Calculated properties

Task: estimate the GGA-PBEsol result for monoclinic Sc$_{3}$Ti$_{3}$N$_{5}$ in No. 12.
Answer: shear modulus 139 GPa and E 342 GPa

Q: What does r2SCAN+rVV10 give for a trigonal Zn$_{2}$GeTe$_{4}$(11$\bar{2}$1) slab in No. 164?
A: The surface energy σ is 0.24 J/m^2.

Q: What does Boltzmann equation in PET-MAD, on a structure that the potential relaxed and DFT didn't give for orthorhombic Sr$_{2}$BeSb$_{2}$ in No. 72 (temperature: 300)?
A: The relative coherence contribution to the lattice thermal conductivity at 300 K (BTE, machine-learned potential) is 3.93 %, the τ$_{4ph}$⁻¹/τ$_{tot}$⁻¹ for heat-carrying phonons at T = 300 K (machine-learned potential, Boltzmann equation) is 12.6 %, the phonon MFP at 50% of cumulative κ$_{L}$ at 300 K from the Boltzmann transport equation with an MLIP is 15.7 nm, the lattice thermal conductivity κ$_{a}$ at 300 K (Boltzmann transport, ML potential) is 2.64 W/m-K, the b-axis lattice thermal conductivity at 300 K (machine-learned interatomic potential, phonon BTE) is 3.41 W/m-K and the c-axis phonon thermal conductivity κ$_{ph}$ at T = 300 K (Boltzmann transport equation, MLFF) is 3.83 W/m-K.

Q: What does r²SCAN give for Na8SnO6 in R-3?
A: The shear modulus is 33 GPa and the E is 87 GPa.